Simulation summary

compound & space group & system & functional & result \\
\hline
sodium calcium chloride (Na2Ca3Cl8) & R-3m & - & DFT (r2SCAN) & ρ 2.03 g/cc; cohesive energy per atom 3.97 eV atom⁻¹ \\
copper scandium oxide (Cu2ScO4) & C2/c & (11-1) facet & DFT (r2SCAN) & surface energy γ 1.46 J/m² \\
praseodymium zinc iodide (Pr2Zn2I) & P-6m2 & - & DFT (r2SCAN) & ρ 6.45 g/cc; E_hull (compound itself excluded from the hull) -27 meV per atom; DOS at the Fermi level 0.60 per eV per atom \\
praseodymium rhodium germanide (PrRhGe) & Pnma & - & DFT (r2SCAN) & average volume per atom 20.3 Å³ per atom \\